{"formula": "non-crystalline InGaZnO₄", "case": "O atom (bonded to 1 In, 2 Ga and 1 Zn; 3.96 Å from the defect) at interstitial H (charge -1; as H on metal; nearest metals Zn at 1.7 Å, Ga at 1.9 Å, In at 3.0 Å, In at 3.3 Å and Zn at 3.4 Å)", "xc": "LAK on r2SCAN geometries", "remark": "such values missed their lab check; a learned potential made the glass; usually not the lowest form at this charge", "NQCC C_Q for ¹⁷O [MHz]": -2.47}